First-principles data

Q: What does WC give for NaCl-type lanthanum monosulfide?
A: The near-Fermi-level density of states (DOS, window half-width ≈ 0.2 eV) is 0.562 states/eV per atom, the Fermi-surface average of v_F is 7.029 10⁵ m/s, the isotropic shear modulus μ (Hill approximation) is 43.43 GPa, the isotropic Young's modulus in the Voigt–Reuss–Hill (VRH) scheme is 112.2 GPa, the C11 is 219.4 GPa and the C12 is 25.29 GPa.

Task: estimate the r2SCAN result for a sheet of PbSnSe2Te (remark: doubtful: the average over energy may be far from the value at the Fermi level itself, and can even change the other way).
Answer: near-Fermi-level density of states (DOS, window half-width ≈ 0.2 eV) 0.436 states/eV per atom